Simulation summary

compound; space group; method; remark; bulk elastic modulus [GPa]; measured
rhombohedral BaAl2TiO6; No. 148; rigid-ion Morse (force field); -; 97; -
Sc3Ni2Zn; P4/mmm; HISS; -; 102; -
orthorhombic Mo2Co5Pt; No. 38; GGA-PBEsol; -; 289; -
trigonal MgTlSbCl6; No. 149; PET-OMat-S (machine-learned potential); -; 16; -
orthorhombic VWRhPd; No. 47; HSE; -; 277; -
CdSnAsSb; Cc; SevenNet-0 (machine-learned potential); -; 39; -
tetragonal LuOsSi3; No. 107; GGA-PBEsol; -; 140; -
tetragonal Nb3Mn2Pd; No. 123; SevenNet-0 (machine-learned potential); -; 207; -
fluorite-type MgF2; -; GGA-PBEsol; -; 116; MgF2 (rutile, P42/mnm): bulk modulus 99.6 GPa (isothermal, ultrasonic)
CsRbCaBr4; I4mm; PET-MAD-S 1.6 (machine-learned potential); -; 15; -
tetragonal Zr2Ni2GeSi; No. 99; GGA-PBEsol; -; 164; -
rock-salt KCl; Fm-3m; PET-OMAD-S (machine-learned potential); -; 18; bulk modulus 18 GPa (cubic, polycrystal, 293 K)
cubic TlRbHgTe; No. 216; WC; -; 22; -
orthorhombic Rb2ZnSe2; No. 72; GGA-PBEsol; -; 22; -
NiGe2; Pnnm; PET-OMat-S (machine-learned potential); -; 101; -
orthorhombic Hg3ZnS2Te2; No. 38; PET-MAD-S 1.6+D3(BJ) (machine-learned potential); -; 51; -
rhombohedral Nb2V3Al; No. 166; HSE12s; -; 193; -
In2B2P3Sb; R3m; PET-OMAD-S (machine-learned potential); -; 81; -
trigonal NaLiNb2S4; No. 164; PET-OMAD-S (machine-learned potential); -; 79; -
rhombohedral Ti2V3Cr; No. 166; MACE-MPA-0 (machine-learned potential); doubtful: it relaxed to a cell whose proportions differ from the given one's by over 8%; 149; -
rhombohedral SnZnTe2; No. 160; rev-vdW-DF2; -; 22; -
tetragonal La3AgN3; No. 123; GGA-PBEsol; -; 120; -
hexagonal CaPt3B2; No. 191; GGA-PBEsol; -; 209; -
monoclinic TiTaCu2; No. 10; GGA-PBEsol; -; 150; -